DFT results

[harmonic transition-state theory on r²SCAN+rVV10//rev-vdW-DF2] the reaction O3* → O2* + O* on Ir(111) precovered with 1.9 acac per nm², 1.61 nm² cell, acac: acetylacetonate (remark: the same calculation in rev-vdW-DF2 missed its lab check on clean surfaces' barriers; no saddle was found on the path): log10 of the reaction probability per collision from the gas (300 °C, if the layer doesn't block it) = 0.0
[harmonic transition-state theory on RPBE//rev-vdW-DF2] decomposition of adsorbed Ru(CH2CHCHCH2)(CO)3 to adsorbed Ru(CH2CHCHCH2)(CO)2 and CO over the ruthenium (0001) surface with 7.5 preadsorbed CO per square nanometer, cell cross-section 1.59 nm^2 (remark: the saddle has no imaginary mode on a rigid slab; may be too fast, as any rise to the separated fragments isn't counted): log10 of the reaction probability per collision from the gas (300 °C, if the layer doesn't block it) = -15.0